Calculated properties

We ran HSE06 on r²SCAN geometries on an O atom (bonded to 1 In and 2 Ga; 2.29 Å from the defect) at an O vacancy holding two H (charge +2; as one H on metal and a hydroxyl; the missing O was bonded to 1 In, 1 Ga and 1 Zn; nearest metals Zn at 1.9 Å, In at 2.1 Å, Ga at 2.7 Å, Zn at 3.4 Å and Zn at 3.4 Å) in amorphous InGaZnO4 of low density (5.53 g/cm³) (remark: such values missed their lab check; a learned potential made the glass) and found that its ¹⁷O QCC (C_Q) is 5.34 MHz.